| Formula | System | Theory | EB(Pd 3d5/2) (EF = 0, calibrated to one experimental line) [eV] | Pd 3d5/2 chemical shift referenced to the substrate's own Pd 3d5/2 line [eV] |
|---|---|---|---|---|
| adsorbate-free Pd(111) | surface Pd atom (bonded to H and 9 Pd; level with the adsorbate-free surface's top heavy atom; one of 3 alike) beside adsorbed atomic H, adsorbed at a surface density of 0.95 × 10¹⁴ per cm² | RPBE ΔSCF on r2SCAN+rVV10 geometries | 335.03 | -0.06 |